First-principles data

crystal & system & method & remark & result \\
\hline
amorphous indium gallium oxide with an atomic In:Ga ratio of 1:1 & Ga atom (bonded to 4 O at 1.81 to 1.97 Å), defect-free, quenched sample 3 & r2SCAN with semicore states & such values missed their lab check; a learned potential made the glass & ⁷¹Ga quadrupolar coupling constant C_Q 32.4 MHz \\
amorphous In-Ga-Zn-O (In:Ga:Zn = 1:2:1) & Ga atom (bonded to 5 O and 1 H; to 5 O without the defect; 1.86 Å from the defect) at interstitial H (charge -1; as H on metal; nearest metals Zn at 1.7 Å, Ga at 1.9 Å, Ga at 2.5 Å, Ga at 2.8 Å and Zn at 3.1 Å) & HSE06 on r2SCAN geometries & such values missed their lab check; a learned potential made the glass; usually not the lowest form at this charge; includes a lasting rearrangement of the glass & ⁷¹Ga quadrupolar coupling constant C_Q -17.7 MHz \\
amorphous InGaZnO4 of low density (5.24 g/cm³) & Ga atom (bonded to 4 O; 2.64 Å from the defect) at interstitial H (charge +1; as a hydroxyl; nearest metals Ga at 2.4 Å, Ga at 2.5 Å, Ga at 2.5 Å, Ga at 2.6 Å and Zn at 2.8 Å) & LAK on r2SCAN geometries & such values missed their lab check; a learned potential made the glass & ⁷¹Ga quadrupolar coupling constant C_Q -16.5 MHz \\
amorphous In-Ga-Zn oxide (In:Ga:Zn = 2:1:2) & Ga atom (bonded to 4 O; 3.70 Å from the defect) at interstitial H (charge -1; as H on metal; nearest metals Ga at 1.7 Å, In at 1.9 Å, In at 3.0 Å, Ga at 3.0 Å and In at 3.2 Å) & r²SCAN & such values missed their lab check; a learned potential made the glass; usually not the lowest form at this charge & ⁷¹Ga quadrupolar coupling constant C_Q 20.8 MHz; quadrupole asymmetry parameter η 0.41 \\
amorphous In-Ga-Zn oxide (In:Ga:Zn = 3:1:1) & Ga atom (bonded to 5 O; 3.70 Å from the defect) at interstitial H (charge -1; as H on metal; nearest metals Zn at 1.7 Å, In at 1.9 Å, In at 3.0 Å, In at 3.3 Å and Ga at 3.4 Å) & LAK on r2SCAN geometries & such values missed their lab check; a learned potential made the glass; usually not the lowest form at this charge & ⁷¹Ga quadrupolar coupling constant C_Q 13.8 MHz \\
amorphous In-Ga-Zn-O (In:Ga:Zn = 1:3:2) & Ga atom (bonded to 4 O at 1.84 to 1.88 Å), defect-free, quenched sample 4 & r2SCAN with semicore states & such values missed their lab check; a learned potential made the glass & ⁷¹Ga quadrupolar coupling constant C_Q -18.9 MHz \\
amorphous In-Ga-Zn-O (In:Ga:Zn = 1:4:1) & Ga atom (neighbours O at 1.86, 1.90, 1.94 and 2.10 Å; H at 1.67 Å; nearest metal Ga at 2.99 Å; 1.67 Å from the defect) at an O vacancy holding two H (charge +2; as one H on metal and a hydroxyl; the missing O was bonded to 1 In and 2 Ga; nearest metals Ga at 1.6 Å, Ga at 2.0 Å, In at 2.6 Å, Ga at 3.2 Å and Ga at 3.3 Å) & LAK on r2SCAN geometries & such values missed their lab check; a learned potential made the glass & ⁷¹Ga quadrupolar coupling constant C_Q -15.9 MHz; quadrupole asymmetry parameter η 0.38 \\
amorphous In-Ga-Zn-O (In:Ga:Zn = 1:1:2) & Ga atom (neighbours O at 1.82, 1.83, 1.85 and 1.91 Å; nearest metal Ga at 2.91 Å; 2.4 Å from the defect) at interstitial H (charge +1; as a hydroxyl; nearest metals Ga at 2.4 Å, Ga at 2.6 Å, In at 2.8 Å, Zn at 3.1 Å and In at 3.3 Å) & r²SCAN & such values missed their lab check; a learned potential made the glass & ⁷¹Ga quadrupolar coupling constant C_Q 17.5 MHz; quadrupole asymmetry parameter η 0.08 \\
amorphous gallium zinc oxide with an atomic Ga:Zn ratio of 1:2 & Ga atom (bonded to 4 O at 1.80 to 1.87 Å) (the 3rd highest in coupling of 3 such), defect-free, quenched sample 2 & LAK on r2SCAN geometries & such values missed their lab check; a learned potential made the glass & ⁷¹Ga quadrupolar coupling constant C_Q -17.6 MHz \\
amorphous In-Ga-Zn oxide (In:Ga:Zn = 1:3:6) & Ga atom (bonded to 4 O; 3.52 Å from the defect) at an O vacancy holding two H (charge 0; as two H on metals; the missing O was bonded to 1 Ga and 3 Zn; nearest metals Zn at 2.0 Å, Zn at 2.1 Å, Ga at 2.6 Å, Zn at 2.8 Å and Zn at 3.3 Å) & r²SCAN & such values missed their lab check; a learned potential made the glass & ⁷¹Ga quadrupolar coupling constant C_Q -13.8 MHz; quadrupole asymmetry parameter η 0.36 \\
amorphous In-Ga-Zn-O (In:Ga:Zn = 1:1:4) & Ga atom (bonded to 4 O at 1.85 to 1.90 Å), defect-free, quenched sample 2 & LAK on r2SCAN geometries & such values missed their lab check; a learned potential made the glass & ⁷¹Ga quadrupolar coupling constant C_Q 20.7 MHz \\
amorphous In-Ga-Zn oxide (In:Ga:Zn = 3:2:1) & Ga atom (bonded to 5 O; to 6 O without the defect; 2.05 Å from the defect) at an O vacancy holding one H (charge +1; as H on metal; the missing O was bonded to 3 In and 1 Ga; nearest metals Ga at 2.1 Å, In at 2.2 Å, In at 2.3 Å, In at 2.6 Å and Zn at 3.6 Å) & LAK on r2SCAN geometries & such values missed their lab check; a learned potential made the glass & ⁷¹Ga quadrupolar coupling constant C_Q 11.3 MHz \\